Simulation summary

r2SCAN gives Y4SbAsS2 (#10) (remark: metallic, and in good metals electrons carry most of the heat) a B/G of 1.55, a longitudinal elastic wave velocity (vl) of 5.36 km/s, a transverse acoustic velocity of 3.16 km/s, a mean acoustic wave velocity of 3.50 km/s, a Debye temperature of 360 K and a minimal lattice thermal conductivity (k_min) of 0.78 W/m-K.